Calculated properties

r2SCAN+rVV10 with HSE06 band edges run on Fm-3m SrS(100) on Fd-3m Ge(100) finished: valence offset (film less substrate) = -2.66 eV, conduction offset (film less substrate) = 0.0850 eV
r2SCAN+rVV10 with HSE06 band edges run on tetragonal XeIF7(001)/cubic CaO(100) finished: valence offset (film less substrate) = -3.12 eV, conduction offset (film less substrate) = -3.74 eV
r2SCAN+rVV10 with HSE06 band edges run on rhombohedral CaCN2(01-12)/rhombohedral Sb2Te3(0001) finished: valence offset (film less substrate) = -0.845 eV, conduction offset (film less substrate) = 3.80 eV
r2SCAN+rVV10 with HSE06 band edges run on cubic CsBr(110)/tetragonal CuGaS2(110) finished: valence offset (film less substrate) = -2.22 eV, conduction offset (film less substrate) = 1.16 eV
r2SCAN+rVV10 with HSE06 band edges run on Fddd Ag2SeO4(011) on I-42d AgInSe2(110) finished: valence offset (film less substrate) = -0.823 eV, conduction offset (film less substrate) = 0.329 eV
r2SCAN+rVV10 with HSE06 band edges run on P42/mnm MgF2(110) on P63/mmc Al5C3N(0001) finished: valence offset (film less substrate) = -7.16 eV, conduction offset (film less substrate) = 0.175 eV
r2SCAN+rVV10 with HSE06 band edges run on tetragonal Na2HgO2(001)/triclinic HfZrO4(101) [baddeleyite (-101)], coincidence cell 3 finished: valence offset (film less substrate) = -0.244 eV, conduction offset (film less substrate) = -2.82 eV
r2SCAN+rVV10 with HSE06 band edges run on Aea2 Si2CN4(100) on I-42d CuInSe2(110) finished: valence offset (film less substrate) = -1.40 eV, conduction offset (film less substrate) = 3.62 eV